Calculated properties

- 4H-SiC, oxygen interstitial defect complexed with carbon-site phosphorus (O$_\text{i}$–P$_\text{C}$), 4H polytype, charge 0, spin 1/2, on the quasi-cubic site of C, about C1 symmetry, nucleus: C with 4 Si at 1.86 to 1.90 Å, 5.4 Å from the atom with the most spin: hybrid DFT (HSE06) (remark: this charge is never the stable one; probably depends on the cell's size; sensitive to the k-mesh) N↑ − N↓ in the atom's Voronoi cell 0.013 electrons, local s-channel spin population (PAW-sphere projection) 0.005 electrons, p-orbital spin population in the atom's PAW sphere 0.004 electrons
- monoclinic HfO2 (P21/c), N on O's site next to Zr on Hf's site, charge +2, spin 1/2, on the O site with 3 Hf at a mean 2.08 Å, about C1 symmetry, nucleus: Hf with 7 O at 2.03 to 2.26 Å, 3.1 Å from the atom with the most spin: r2SCAN on HSE06 geometries N↑ − N↓ in the atom's Voronoi cell 0.011 electrons